{"compound": "rhombohedral BCN", "space_group": "R-3m, no. 166", "method": "r2SCAN", "modulus of rigidity (G) [GPa]": 93, "Young's modulus [GPa]": 224}